Simulation summary

| crystal | symmetry | case | theory | density of states within about 0.2 eV of the Fermi energy [states/eV per atom] |
|---|---|---|---|---|
| Pd3Cu7 intermetallic | C2/m, no. 12 | under uniaxial strain of +2.4% in the [001] direction | vdW-DF3-opt1 | 0.338 |